DFT results

With r2SCAN+rVV10 shifted to the HSE06 gap, we obtain for orthorhombic Cu2TlKBr4 in I222 a refractive index at 589 nm (along a) of 2.07, a refractive index at 589 nm (along b) of 2.09 and a refractive index at 589 nm (along c) of 2.08.
Calculations on monoclinic Au2PtSr8N in P2/m with r2SCAN yield a mean Bader basin volume (Sr) of 29.4 Å³, a mean Bader basin volume (Pt) of 58.6 Å³, a mean Bader basin volume (Au) of 58.5 Å³ and a mean Bader basin volume (N) of 24.9 Å³.
With r2SCAN, we obtain for monoclinic Au2KF7 in C2/c a mean Bader charge (K) of 0.93 e, a mean Bader charge (Au) of 1.55 e and a mean Bader charge (F) of -0.58 e.
Calculations on triclinic Gd(NO3)3·6H2O in P-1 with r2SCAN+rVV10 yield a calculated least direct gap of 3.90 eV.
With r2SCAN, we obtain for LaSc4In5 in P4/mmm an interband ε2 (3 eV) of 12 and an interband ε2 (5 eV) of 11.
With r2SCAN, we obtain for monoclinic Ag5Ni2La4 in P2/m a states at the Fermi level of 0.73 per eV per atom.
Calculations on C14 TiCr2 in P63/mmc with r2SCAN yield an interband ε2 (3 eV) of 24 and an interband ε2 (5 eV) of 8.6.
Calculations on Bi(SO4)(OH) in P21/c with r2SCAN yield an energy above hull of 0.0 meV/atom, a cohesive energy of 4.13 eV/atom, a density of 5.74 g/cm³ and a formation energy with spin-orbit coupling of -1.341 eV/atom.
With r2SCAN, we obtain for orthorhombic AlCsH2 in Cmcm an electron mass within layers of 0.22 m_e, an electron density of states mass of 0.54 m_e, an effective density of conduction states at 300 K of 9.9e+18 per cm³, a distance to the next conduction band of 0.72 eV, a hole mass of 0.34 m_e and a hole mass within layers of 0.23 m_e.
Calculations on tetragonal ZnYAsO in P4/nmm with r2SCAN yield a distance to the next valence band of 0.00 eV.
Calculations on tetragonal AlCo5Mg2B2 in P4/mbm with r2SCAN yield a formation energy of -0.22 eV per atom.
With r2SCAN+U+rVV10, we obtain for monoclinic V6O5F19 in Cm a volume of 11.9 Å³ per atom.
With HSE06, we obtain for cubic SnGaCu in F-43m a calculated band gap of 0.00 eV.
With r2SCAN, we obtain for monoclinic PtFe2 in C2/m a bulk modulus of 196 GPa.
Calculations on Ba5Ta4O15 in P-3m1 with r2SCAN yield a bulk modulus of 127 GPa.
Calculations on tetragonal Cu2AgGeS4 in I-42m with r2SCAN yield a states at the Fermi level per eV per atom of its element (Ag 4d) of 0.47, a states at the Fermi level per eV per atom of its element (Cu 3d) of 1.05, a states at the Fermi level per eV per atom of its element (Ge 4s) of 0.009, a states at the Fermi level per eV per atom of its element (Ge 4p) of 0.048 and a states at the Fermi level per eV per atom of its element (S 3p) of 0.83.
Calculations on monoclinic SnMg2Cs2Te4 in C2/m with r2SCAN + spin-orbit coupling yield a valence spin splitting of 0.00 meV, a valence spin splitting coefficient α of 0.00 eV Å, a conduction spin splitting of 0.00 meV and a conduction spin splitting coefficient α of 0.00 eV Å.
Calculations on monoclinic Co3MgO6 in C2 with r2SCAN+U yield a largest spin moment within a sphere of 1.04 μB.
Calculations on Fr2LiYbCl6 in Fm-3m with r2SCAN+rVV10 yield a mean Bader charge (Fr) of 0.88 e, a mean Bader charge (Li) of 0.92 e, a mean Bader charge (Yb) of 2.06 e and a mean Bader charge (Cl) of -0.79 e.
With r2SCAN shifted to the HSE06 gap + spin-orbit coupling, we obtain for rhombohedral ThRaSb2 in R-3m a refractive index at long wavelengths of 3.79, an electronic permittivity of 14.4, a refractive index at 589 nm of 3.41, a birefringence at long wavelengths of 0.184, a birefringence at 589 nm of 0.270 and an onset of direct absorption at 1 per μm of 0.56 eV.
With r2SCAN, we obtain for monoclinic AuRuY4 in C2/c a shear modulus of 24.5 GPa, a Young's modulus of 64.8 GPa, a Poisson ratio of 0.32, a density of 6.92 g/cm³, a hydrostatic bulk modulus of 59.3 GPa and a universal anisotropy index of 0.27.
With r2SCAN+rVV10 shifted to the HSE06 gap, we obtain for monoclinic TiBa2S4 in P2_1/m a refractive index at long wavelengths of 2.29, an electronic permittivity of 5.24, a refractive index at 589 nm of 2.43, a birefringence at long wavelengths of 0.011, a birefringence at 589 nm of 0.026 and a Abbe number of 12.
With r2SCAN+rVV10, we obtain for monoclinic C6H5N3O in P2_1/c an electron density of states mass of 2.8 m_e, an effective density of conduction states at 300 K of 1.2e+20 per cm³, a distance to the next conduction band of 0.00 eV, a hole mass of 2.8 m_e, a hole density of states mass of 3.3 m_e and an effective density of valence states at 300 K of 1.5e+20 per cm³.
With r2SCAN, we obtain for orthorhombic Cr2V in Cmcm a field gradient Vzz (V) of 0.61 ×10²¹ V/m², a field gradient's asymmetry (V) of 0.79, a quadrupole coupling size (V) of 0.763 MHz and a highest NQR line (V) of 0.153 MHz.